According to DFT-HSE06, YAlO3 (R32) (+2.4% uniaxial strain along [1-100]) has a theoretical band gap of 5.76 eV.